Crystal & Functional & Remark & Δ$_r$H(298 K) [kJ/mol] & Gibbs free energy of reaction at 100 °C and 1 bar [kJ/mol] & Gibbs free energy of reaction at 200 °C and 1 bar [kJ/mol] & Gibbs free energy of reaction at 300 °C and 1 bar [kJ/mol] & Gibbs free energy of reaction at 400 °C and 1 bar [kJ/mol] \\
\hline
gas-phase oxidative addition Ir(C2H4)Cp + NH3 → IrH(C2H4)(NH2)Cp & ωB97M-V//ωB97X-D3(BJ) & this method missed its lab check on transition metals' reaction enthalpies & -74.0 & -15.5 & 0.0 & 15.4 & 30.5 \\